| Compound | Space group | Theory | ΔE_f [eV/atom] | lab value |
|---|---|---|---|---|
| Ho₃Sm₂Si₄ | No. 14 | r2SCAN meta-GGA | -0.85 | - |
| Ca3WO6 | P21/c | HSE06 hybrid DFT | -2.85 | formation enthalpy -2933 kJ/mol (298 K) |